Calculated properties

| Crystal | Symmetry | Case | Functional | Result |
|---|---|---|---|---|
| CaHfO3 | Imma | neutral Ca vacancy, 30-atom cell | Hartree-Fock | net spin magnetisation per cell 2 μB; highest spin magnetic moment among all atomic sites 0.791 μB |
| InVO₄ (indium vanadate) | Pnc2, no. 30 | - | GGA-PBEsol | unit-cell edge length a 4.990 angstrom; b 4.638 angstrom; unit-cell edge length c 5.845 angstrom |